Calculated properties

According to HSE12, B<sub>4</sub>P<sub>2</sub>AsSb [Amm2] has a theoretical smallest direct gap of 1.639 eV.
At the DFT-r2SCAN level, AgHTe [P2<sub>1</sub>/m] (on the lattice of NaHTe) shows a theoretical smallest direct gap of 0.983 eV.